Crystal	Symmetry	System	Functional	Remark	Total magnetic moment per atom [Bohr magnetons per atom]	expt.
FeSbZr	P63mc	(11-20) face, thickness t = 10.8 Å	DFT (PBEsol)	doubtful	0.30	-
MnPt5	Cmmm	-	r2SCAN meta-GGA	-	0.85	-
MnPdPt4	C2/m	-	r2SCAN+rVV10	not the ground state	0.78	-
Cu2GeMn	Cmcm	-	HSE06 hybrid DFT	-	1.03	Cu2GeMn (tetragonal): saturation moment per atom = 0.71 μB (printed as average moment per Mn atom)